Computed values

With rev-vdW-DF2, we obtain for an ordered monolayer of the alkene C14H28 (Si-H* + R-CH=CH2 → Si-CH2CH2R*, R = dodecyl) on Si(110), with one H on each top Si atom (3.19 molecules per nm², 2 per cell) (remark: this kind of calculation missed its lab check) a monolayer thickness d between the uppermost atoms of the uncoated substrate and of the molecules, neglecting H of 11.7 angstrom.